Calculated properties

r2SCAN meta-GGA run on ZrAl3-type Pd3In in I4/mmm, -1.5% biaxial strain in the (110) plane, other dimensions held finished: mean nearest-neighbour distance = 2.769 angstrom, minimum distance from In to its nearest neighbors = 2.773 angstrom, largest In–ligand distance in the first coordination shell = 2.891 angstrom
HSE06 hybrid DFT run on TaReGe in P-62m, on the lattice of TaCrGe finished: calculated energy band gap = 0.00 eV
BLYP run on zinc-blende cobalt mononitride finished: cell volume per atom = 10.0 A^3/atom
r2SCANh run on ordered Mg₀.₅Cd₀.₅SiAs₂ in I-4, No. 82 finished: calculated Eg^dir = 2.041 eV
SevenNet-l3i5 (machine-learned potential) run on MgRu₂CoC in P4/mmm, No. 123 finished: bulk elastic modulus = 224 GPa
N12 run on RbPbBi in P6₃mc, No. 186 finished: formation energy = -0.13 eV/atom
DFT (PBEsol) run on Ni₃Pt in P6₃/mmc, No. 194 finished: volumetric mass density = 13.22 g/cc, mean nearest-neighbour distance = 2.502 angstrom, cell parameter a = 5.095 angstrom, lattice parameter c = 4.149 angstrom, average Pt-site bond length (12 nearest neighbors) = 2.555 angstrom
HSE06 hybrid DFT run on TaMoCo in I4mm, No. 107 (remark: doubtful) finished: Voigt–Reuss–Hill shear modulus = 84.16 GPa, isotropic Young's modulus in the Voigt–Reuss–Hill (VRH) scheme = 223.2 GPa, isotropic Poisson ratio (VRH) = 0.326
SG4 run on MgLa2SnO6 in R-3 finished: me* = 0.71 m_e
SevenNet-l3i5 (machine-learned potential) run on Ru₆Pt₆CuNi₃ in Fmm2, No. 42 finished: formation energy = 0.04 eV/atom
SevenNet-l3i5 (machine-learned potential) run on Cs₃KRb₂Te₆ in Imm2, No. 44 (remark: doubtful: it relaxed to a cell whose proportions differ from the given one's by over 8%) finished: bulk elastic modulus = 7 GPa
DFT-LDA run on Pd3Al in Fm-3m finished: cell volume per atom = 14.0 A^3/atom
DFT (PBEsol) run on YPd6Sb in P4/mmm, +2.4% uniaxial strain along [001], other dimensions held finished: density of electronic states g(E) within roughly 0.2 eV on either side of the Fermi level = 0.381 states/eV per atom, energy relative to the unstrained structure = 6.291 meV atom⁻¹, uniaxial stress (+ tensile, − compressive) = 5.066 GPa
DFT (PBEsol) run on Li3NbS2Se2 in Cc finished: cell volume per atom = 28.7 A^3/atom
PET-OMAD-S (machine-learned potential) run on Cu₂CdSnTe₄ in Aem2, No. 39 finished: formation energy = -0.11 eV/atom
DFT (PBEsol) run on Mn₂Fe₅Co₃ in P2/m, No. 10 (remark: doubtful) finished: cell volume per atom = 10.3 A^3/atom